DFT results

r2SCAN on HSE06 geometries predicts that the Ge_Y–H_i complex in cubic Y2O3 [Ia-3] (charge +1, spin 1/2, on the Y site with 6 O at a mean 2.28 Å, about C1 symmetry, nucleus: H with 1 O at 0.98 Å and 2 Y at 2.58 to 2.73 Å, part of the defect, 2.11 Å from the atom with the most spin) (remark: this charge is never the stable one) has a ¹H isotropic hyperfine coupling constant of -17.3 MHz, a ¹H anisotropic hyperfine constant b (A∥ = a + 2b) of 24.3 MHz and a local spin population from Voronoi analysis of 0.153 electrons.